RbK2SnSb3(010) slab [Cm, no. 8], 6.5 Å film
functional: r2SCAN meta-GGA
calculated band gap E_g: 0.0 eV

MgLaCuGa2(100) slab [I-4m2, no. 119], 6.4 Å film
functional: HSE06 hybrid DFT
calculated band gap E_g: 0.0 eV

ScNb2B4 [Immm, no. 71]
functional: r2SCAN meta-GGA
calculated band gap E_g: 0.0 eV

TaSn2S2Se4 [C2/m]
functional: HSE06+D3(BJ)
calculated band gap E_g: 0.0 eV

La4CoTe2(100) slab [I4/mmm, no. 139], 9.7 Å film
functional: r2SCAN+rVV10
calculated band gap E_g: 0.0 eV

Cd4SSe2Te [Amm2, no. 38]
functional: vdW-DF-C09
calculated band gap E_g: 0.3 eV

KLiS(11-20) slab [P6_3/mmc, no. 194], 10.4 Å film
functional: r2SCAN meta-GGA
calculated band gap E_g: 2.9 eV

NaCdAs(001) slab [Pnma, no. 62], 4.0 Å film
functional: HSE06 hybrid DFT
calculated band gap E_g: 1.2 eV